Simulation summary

## monoclinic InAl2Ga2BP6 [Cm, #8]
r²SCAN-L results
remark: doubtful: it includes the strain energy of another functional's geometry
alloy formation enthalpy from the Cm parent compounds InGa4BP6 and InAl4BP6: -0.095 meV per atom